Calculated properties

r2SCAN gives CuI (F-43m) ([110] tensile deformation with full transverse and shear relaxation) a true tensile stress (at 1% tensile strain) of 0.44 GPa, a true tensile stress (at 2.5% tensile strain) of 1.08 GPa, a true tensile stress (at 5% tensile strain) of 2.07 GPa, a true tensile stress (at 7.5% tensile strain) of 2.95 GPa, a true tensile stress (at 10% tensile strain) of 3.69 GPa and a true tensile stress (at 12.5% tensile strain) of 4.23 GPa. r2SCAN on r2SCAN+rVV10 geometries predicts that an O atom (bonded to H and C, and to Si of the surface; donating an H bond to F) of intact adsorbed MeOH on α-quartz SiO2(0001) with 9.7 F per nm² (at a coverage of 0.70/nm²) has a Bader charge of O (ground state) of -1.23 e, a Bader charge of O (with the core hole, counting its charge) of -0.77 e and an adsorbate's gain of Bader electrons with the core hole (which overstates the charge transfer) of 0.12. harmonic transition-state theory on rev-vdW-DF2 predicts that the reaction N2H4* → 2 NH2* on Mo(110) precovered with 1.1 C6H6 per nm² (1.75 nm² cell) (remark: this method missed its lab check on clean surfaces' barriers) has a log10 of the forward rate constant in s⁻¹ (200 °C) of 9.8, a log10 of the forward rate constant in s⁻¹ (300 °C) of 10.5, a log10 of the forward rate constant in s⁻¹ (400 °C) of 10.9 and a log10 of the backward rate constant in s⁻¹ (300 °C, per site at unit coverages) of -14.4. G0W0@ωB97X-D3(BJ)//ωB97X-D3(BJ) predicts that gaseous c-C4F7 (name: heptafluorocyclobutyl radical) (remark: not checked against measurements) has a binding energy of occupied level 1 (counted from the highest, with levels of like energy grouped) of 10.8 eV, a binding energy of occupied level 2 (counted from the highest, with levels of like energy grouped) of 12.6 eV, a binding energy of occupied level 3 (counted from the highest, with levels of like energy grouped) of 14.6 eV, a binding energy of occupied level 4 (counted from the highest, with levels of like energy grouped) of 14.9 eV, a binding energy of occupied level 5 (counted from the highest, with levels of like energy grouped) of 15.8 eV and a binding energy of occupied level 6 (counted from the highest, with levels of like energy grouped) of 16.3 eV. HISS predicts that N on O's site near the interface of SiO2 on Si(001) (0.3 Å into the Si from interface 2, at a site bonded to 2 Si) (remark: one site in one model; shallow levels aren't counted; includes a wider rearrangement of the stack; its depth differs with its charge) has a stable charge with the Fermi level at the VBM of Si of 1 e and a stable charge with the Fermi level at the CBM of Si of -1 e. HISS predicts that a germanium divacancy (VGe–VGe) in zinc-blende GeSi (atomically ordered alloy, net magnetization 0 μB/cell (q = 0), 1 μB/cell (q = -1)) (remark: the same atoms are lower as another defect; the spin is unsure; may be a broken-symmetry spin state; such values missed their lab check) has a vertical emission energy if radiative (electron capture at charge 0) of 0.43 eV, a vertical photoionization energy (electron release from charge -1) of 0.94 eV, a vertical emission energy if radiative (hole capture at charge -1) of 0.41 eV and a vertical photoionization energy (hole release from charge 0) of 0.92 eV. HSE06 on r2SCAN geometries predicts that a Ga atom (bonded to 4 O; 3.83 Å from the defect) at an O vacancy with one H 2.2 Å away (charge -1; as H on metal; the missing O was bonded to 2 Ga and 2 Zn; the metals nearest to the vacant site are Ga at 1.4 Å, Ga at 1.6 Å, Zn at 2.1 Å, Zn at 2.6 Å and Zn at 2.7 Å) in a-GaZnO (Ga:Zn = 1:1) (remark: such values missed their lab check; a learned potential made the glass; metals trap two of the electrons) has a quadrupole coupling C_Q of ⁷¹Ga of 24.7 MHz. r2SCAN predicts that a La substitutional on Si (LaSi) in Si2Zr (Cmcm) (lowest-energy inequivalent site, rich limits bounded by the elemental phases or spontaneous vacancy formation, competing compounds not considered) (remark: not checked against measurements) has a solution energy (Zr-rich, La from bulk La) of 2.66 eV and a solution energy (Si-rich, La from bulk La) of 3.46 eV.